formula, space group, system, theory, remark, result
monoclinic zirconia, -, "substitutional silicon impurity at the zirconium site complexed with a substitutional titanium impurity at the zirconium site, charge -1, spin 1/2, about C1 symmetry, nucleus: O with 1 Ti at 2.12 Å and 3 Zr at 2.14 to 2.26 Å, 2.12 Å from the atom with the most spin", DD-PBE0 on HSE06 geometries, -, isotropic hyperfine parameter a for ¹⁷O 2.61 MHz; anisotropic ¹⁷O hyperfine coupling constant b (A∥ = a + 2b) -2.23 MHz; ¹⁷O CQ -0.82 MHz; integrated spin magnetization in the atom's Voronoi volume 0.016 electrons
alpha-quartz GeO2, P3121, "F on O's site next to F on O's site, charge -1, spin 1/2, about C1 symmetry, nucleus: O with 2 Ge at 1.72 to 1.82 Å, 1.82 Å from the atom with the most spin, the higher in isotropic coupling's size of 2 such", DD-PBE0 on HSE06 geometries, this charge is never the stable one, isotropic hyperfine parameter a for ¹⁷O -112 MHz; anisotropic ¹⁷O hyperfine coupling constant b (A∥ = a + 2b) -7.20 MHz; ¹⁷O CQ -7.62 MHz; integrated spin magnetization in the atom's Voronoi volume 0.055 electrons
baddeleyite-type hafnium oxide, -, "substitutional lanthanum impurity at the hafnium site complexed with copper at an interstitial site, charge -1, spin 1/2, about C1 symmetry, nucleus: O with 1 Cu at 1.94 Å, 2 Hf at 2.09 to 2.10 Å and 1 La at 2.42 Å, 1.94 Å from the atom with the most spin", DD-PBE0 on HSE06 geometries, this charge is never the stable one, isotropic hyperfine parameter a for ¹⁷O -27.5 MHz; anisotropic ¹⁷O hyperfine coupling constant b (A∥ = a + 2b) -13.3 MHz; ¹⁷O CQ 3.10 MHz; integrated spin magnetization in the atom's Voronoi volume 0.080 electrons
β-gallium oxide, -, "substitutional cadmium impurity at the gallium site, charge 0, spin 1/2, on the Ga site with 6 O at a mean 2.00 Å, about C1 symmetry, nucleus: O with 2 Ga at 1.88 to 2.02 Å and 1 Cd at 2.17 Å, with the most spin", HSE06, -, isotropic hyperfine parameter a for ¹⁷O -37.6 MHz; anisotropic ¹⁷O hyperfine coupling constant b (A∥ = a + 2b) -82.5 MHz; ¹⁷O CQ -9.20 MHz; η 0.79; integrated spin magnetization in the atom's Voronoi volume 0.522 electrons; spin-up minus spin-down s occupation in the atom's PAW sphere 0.009 electrons
A-lanthanum oxide, -, "substitutional aluminum impurity at the lanthanum site complexed with interstitial oxygen, charge +1, spin 1/2, about C1 symmetry, nucleus: O with 1 O at 1.34 Å and 3 La at 2.57 to 3.18 Å, part of the defect and with the most spin", PBEsol on HSE06 geometries, -, isotropic hyperfine parameter a for ¹⁷O -24.5 MHz; anisotropic ¹⁷O hyperfine coupling constant b (A∥ = a + 2b) -80.7 MHz; ¹⁷O CQ 14.0 MHz; integrated spin magnetization in the atom's Voronoi volume 0.459 electrons
MgO, Fm-3m, "N on O's site next to a vacancy of Mg, charge -1, spin 1, about C2v symmetry, nucleus: O with 6 Mg at 2.10 to 2.11 Å, 5.93 Å from the atom with the most spin, mean of 2 alike", PBEsol on HSE06 geometries, -, isotropic hyperfine parameter a for ¹⁷O -0.24 MHz; anisotropic ¹⁷O hyperfine coupling constant b (A∥ = a + 2b) -0.37 MHz; ¹⁷O CQ -0.18 MHz; integrated spin magnetization in the atom's Voronoi volume 0.004 electrons
sapphire (alumina), -, "substitutional hafnium impurity at the aluminum site complexed with a missing aluminum atom, charge +2, spin 2, about C1 symmetry, nucleus: O with 4 Al at 1.89 to 2.04 Å, 5.11 Å from the atom with the most spin", HSE06, the ground state is unsure, isotropic hyperfine parameter a for ¹⁷O -9.33 MHz; anisotropic ¹⁷O hyperfine coupling constant b (A∥ = a + 2b) -9.83 MHz; ¹⁷O CQ -2.12 MHz; η 0.53; integrated spin magnetization in the atom's Voronoi volume 0.229 electrons; spin-up minus spin-down s occupation in the atom's PAW sphere 0.006 electrons
HfZrO4, Pc, "Ga on Hf's site next to La on Zr's site, polar orthorhombic phase, Hf and Zr in alternate (001) planes, charge -1, spin 1/2, about C1 symmetry, nucleus: O with 2 Zr at 2.05 to 2.16 Å and 1 Hf at 2.13 Å, 2.68 Å from the atom with the most spin", DD-PBE0 on HSE06 geometries, this charge is never the stable one, isotropic hyperfine parameter a for ¹⁷O -2.22 MHz; anisotropic ¹⁷O hyperfine coupling constant b (A∥ = a + 2b) -3.16 MHz; ¹⁷O CQ 1.60 MHz; integrated spin magnetization in the atom's Voronoi volume 0.017 electrons
tetragonal hafnium silicate, "I41/amd, tetragonal", "substitutional zinc impurity at the hafnium site, charge -1, spin 1/2, about Cs symmetry, nucleus: O with 1 Si at 1.61 Å and 2 Hf at 2.12 to 2.25 Å, 2.67 Å from the atom with the most spin, mean of 2 alike", r2SCAN on HSE06 geometries, this charge is never the stable one; in a test radical the isotropic part was over 25% off the all-electron value, isotropic hyperfine parameter a for ¹⁷O -1.82 MHz; anisotropic ¹⁷O hyperfine coupling constant b (A∥ = a + 2b) -5.29 MHz
cubic yttrium oxide, "Ia-3, cubic", "substitutional nickel impurity at the yttrium site, charge -2, spin 1/2, on the Y site with 6 O at a mean 2.28 Å, about C1 symmetry, nucleus: O with 4 Y at 2.25 to 2.31 Å, 3.64 Å from the atom with the most spin", PBEsol on HSE06 geometries, -, isotropic hyperfine parameter a for ¹⁷O 1.29 MHz; anisotropic ¹⁷O hyperfine coupling constant b (A∥ = a + 2b) 0.19 MHz; ¹⁷O CQ -0.75 MHz; integrated spin magnetization in the atom's Voronoi volume -0.005 electrons
quartz (silica), "P3221, trigonal", "substitutional gallium impurity at the silicon site complexed with copper at an interstitial site, charge +1, spin 1/2, about C1 symmetry, nucleus: O with 2 Si at 1.68 Å and 1 Cu at 1.93 Å, 1.93 Å from the atom with the most spin", PBEsol on HSE06 geometries, -, isotropic hyperfine parameter a for ¹⁷O -22.3 MHz; anisotropic ¹⁷O hyperfine coupling constant b (A∥ = a + 2b) -8.51 MHz; ¹⁷O CQ 5.17 MHz; integrated spin magnetization in the atom's Voronoi volume 0.048 electrons
tetragonal strontium titanate, "I4/mcm, tetragonal", "substitutional magnesium impurity at the titanium site complexed with hydrogen at an interstitial site, charge 0, spin 1/2, about C1 symmetry, nucleus: O with 1 H at 1.82 Å, 1 Ti at 1.86 Å, 1 Mg at 2.07 Å and 3 Sr at 2.71 to 2.92 Å, 2.76 Å from the atom with the most spin", HSE06, this charge is never the stable one; some of the distortion may be the host's own, isotropic hyperfine parameter a for ¹⁷O -10.6 MHz; anisotropic ¹⁷O hyperfine coupling constant b (A∥ = a + 2b) -8.46 MHz; ¹⁷O CQ 0.90 MHz; η 0.51; integrated spin magnetization in the atom's Voronoi volume 0.049 electrons; spin-up minus spin-down s occupation in the atom's PAW sphere 0.002 electrons
rutile SnO2, P42/mnm, "Tc on Sn's site, charge +2, spin 1/2, about D2h symmetry, nucleus: O with 1 Tc at 1.93 Å and 2 Sn at 2.14 to 2.17 Å, 1.93 Å from the atom with the most spin, mean of 4 alike", PBEsol on HSE06 geometries, -, isotropic hyperfine parameter a for ¹⁷O -1.42 MHz; anisotropic ¹⁷O hyperfine coupling constant b (A∥ = a + 2b) -5.85 MHz; ¹⁷O CQ 2.93 MHz; integrated spin magnetization in the atom's Voronoi volume 0.036 electrons